Computed values

We ran TASK on r²SCAN+rVV10 geometries on Ge-substituted 2H-MoS2 (P63/mmc, 2.08% of S replaced, N_Ge = 7.7×10²⁰ cm⁻³) (bulk layered crystal, periodic array of neutral dopants, at the undoped r2SCAN+rVV10 lattice, no spin-orbit coupling) (remark: not checked against measurements; the valence band edge is ill-defined) and found that its calculated center of gravity of the in-gap impurity band relative to the valence-band maximum is 0.14 eV, its calculated bottom of the impurity band in the band gap, measured from the valence band maximum is 0.06 eV, its calculated upper edge of the in-gap impurity band relative to the VBM is 0.33 eV, its electron filling of the in-gap dopant band is 0.0 %, its weight of the in-gap impurity states on the Ge site is 25 % and its degree of localisation of the in-gap impurity band on the atoms neighbouring Ge is 23 %.
When Tl-doped 3C-SiC (F-43m) with 6.25% of the Si sites substituted (3.0×10²¹ cm⁻³) (periodic array of neutral dopants, at the undoped r2SCAN lattice, no spin-orbit coupling) is calculated with TASK on r²SCAN geometries (remark: not checked against measurements; its carriers are neither clearly free nor bound; the valence band edge is ill-defined), the calculated center of gravity of the in-gap impurity band relative to the valence-band maximum is 0.12 eV, the calculated bottom of the impurity band in the band gap, measured from the valence band maximum is -0.11 eV, the calculated upper edge of the in-gap impurity band relative to the VBM is 0.32 eV, the electron filling of the in-gap dopant band is 61 %, the weight of the in-gap impurity states on the Tl site is 14 % and the degree of localisation of the in-gap impurity band on the atoms neighbouring Tl is 36 %.